formula, space group, method, volume [Å³/atom]
ordered In₀.₈Al₀.₂As₀.₈Sb₀.₂, "Cm, #8", r2SCAN-L, 28.8
Mg₂Al₂S₂Se₃, "P3̄m1, #164", PET-OMat-S+D3(BJ) (machine-learned potential), 21.7